RhInO4 in P21/c / HISS (remark: without LO-TO splitting) / highest zone-center phonon 800 cm-1